Calculated properties

DFT-r2SCAN gives N on O's site in rutile GeO2 (P42/mnm) (net spin 0 μB at charge +5 and 1 μB at charge +4, in a metastable form at charge +4) (remark: it has rearranged away from the named sites; the same atoms are lower as another defect; an unsure charge correction; such energies were too low in their lab check) a vertical electron photoionization energy of the defect in charge state +4 of 2.48 eV.
HSE06-D3(BJ)//r2SCAN+rVV10 predicts that the reaction O-WF5* + BH3 → O-WHF4* + BH2F (ligand swap with a co-reactant; following O-H* + WF6 → O-WF5* + HF; the grafted W is bonded to one O of the surface) on α-cristobalite SiO2(101) with 4.9 single silanols per nm² (1.63 nm² cell) (remark: not checked against measurements; a higher saddle may lie on the way; a lower path may exist) has a surface reaction barrier from the adsorbed reactant, E_act of 0.92 eV, a ΔE‡ measured from the infinitely separated reactants of -0.04 eV, a reverse activation energy from an intermediate of 0.47 eV and an overall energy barrier including desorption (largest rise from any state to a later one) of 1.05 eV.
a mean-field microkinetic model on r2SCAN+rVV10//rev-vdW-DF2 (worse than guessing on published processes) predicts that thermal Mo(EtBz)2/O3/H2 ALD of Mo on Mo(111) (doses: 10 Pa for 2 s then 100 Pa for 10 s then 100 Pa for 10 s, with 5 s purges, PhEt: ethylbenzene) (remark: this model missed its lab check; the precursor already loosens a ligand as it lands; the model has no sink for the precursor's carbon, so any that stays limits growth; saturation is unsure, as dense layers rebuild the surface; self-limited growth, with solid MoO2 favoured) has a net Mo GPC at 300 °C of 30 atoms/nm².
r2SCAN+rVV10 predicts that the reaction O-H* + O-Zr(C5H5)(NMe2)2* → (O)2Zr(C5H5)(NMe2)* + HNMe2 (later ligand exchange; following O-H* + ZrCp(NMe2)3 → O-Zr(C5H5)(NMe2)2* + HNMe2; the grafted Zr is bonded to one O and one OH of the surface) on hydroxylated (0001) slab of hexagonal La2O3 bearing 10.0 OH per square nanometer of surface (surface supercell of 1.20 nm²) (remark: this method missed its lab check on barriers; may be largely strain; other bonds change too; the path ends above the lowest product, and the step's own rise may be far lower) has an overall energy barrier including desorption (largest rise from any state to a later one) of 0.71 eV.
DFT-r2SCAN predicts that a pair made of substitutional Ga and substitutional Ga in diamond cubic elemental silicon (total spin moment of 1 μB in the -1 charge state and 0 μB in the -2 charge state) (remark: the pair isn't bound at some charges; from an extrapolated curve; such barriers missed their lab check, and real ones can be far lower) has a classical hole-capture energy barrier from the crossing of the configuration-coordinate curves, initial charge -2 of 0.72 eV.
RPBE//rev-vdW-DF2 gives the reaction Si2H6* → 2 SiH3* on Si-terminated tetragonal WSi2(112) precovered with 12.9 O per nm² (A = 1.24 nm²) (remark: the surface itself rearranges; may include a further rebuilding of the surface; only an estimate, as no saddle converged) a reverse activation energy relative to the separately adsorbed products of 2.55 eV and an apparent activation energy relative to the gas-phase reactant of 3.24 eV.
CCSD(T)//ωB97X-D3(BJ) gives the gas-phase conversion of Mo(NH2)Cl4 to Mo(NH2)2Cl3 via protonolysis by NH3 with release of HCl (remark: the same calculation in ωB97M-V missed its lab check on activation energies; its basis overbinds saddles with such heavy atoms, so the barrier is probably too low) an enthalpy barrier at 298 K with respect to the free reactants on the doublet potential energy surface of 25.6 kJ mol⁻¹.
optB86b-vdW on r2SCAN geometries gives Au on the N site in niobium subnitride (P-31m) (most stable of the symmetry-inequivalent sites, chemical-potential limits from the pure elements or the onset of spontaneous vacancies, other compounds neglected) (remark: not checked against measurements) a solution energy of Au under Nb-rich conditions, relative to bulk Au of 5.12 eV and a solution energy of Au under N-rich conditions, relative to bulk Au of 8.27 eV.
LAK on r2SCAN geometries predicts that an O atom (bonded to 3 In and 1 Zn; 3.22 Å from the defect) at an O vacancy holding one H (charge -1; as H on metal; the missing O was bonded to 2 In, 1 Ga and 1 Zn; nearest metals In at 2.0 Å, In at 2.2 Å, Zn at 2.5 Å, Ga at 3.0 Å and Zn at 3.1 Å) in amorphous multicomponent oxide with In, Ga and Zn cations in a mole ratio of 2:1:3 (remark: such values missed their lab check; a learned potential made the glass; metals trap two of the electrons, and in HSE06 such forms are almost never as stable as charge +1) has a ¹⁷O quadrupole coupling constant (C_Q) of 2.55 MHz.
RPBE//rev-vdW-DF2 gives adsorbed NH3 on Ru(0001) with preadsorbed CO at 9.8 per nm² (A = 1.02 nm²) (remark: the same calculation in rev-vdW-DF2 missed its lab check on clean surfaces) a binding energy to the surface (negative if bound) of -0.79 eV and an E_ads − E_ads(clean surface), positive if weaker of -0.15 eV.
DFT-r2SCAN predicts that a pair made of Mg on the Ga site and Mn on the Ga site in wurtzite gallium mononitride (P63mc) (global-minimum configuration found for each charge state) (remark: not checked against measurements) has a lowest principal value of the force dipole tensor at defect charge q = +1, Fermi level at the top of the valence band (positive when it dilates the crystal) of -0.9 eV, an intermediate principal component of the defect elastic dipole in charge state +1, Fermi energy at the valence-band maximum, positive for a defect that expands the host of 3.6 eV and a largest elastic dipole eigenvalue at charge +1, Fermi energy at the valence-band maximum (positive if the lattice expands) of 3.6 eV.
LAK on r2SCAN geometries gives an O atom (bonded to 1 In, 1 Ga and 1 Zn at 1.85 to 2.04 Å) in amorphous multicomponent oxide with In, Ga and Zn cations in a mole ratio of 1:2:1 (non-defective cell, melt-quench realization 5) (remark: such values missed their lab check; a learned potential made the glass) a ¹⁷O quadrupole coupling constant (C_Q) of 4.24 MHz.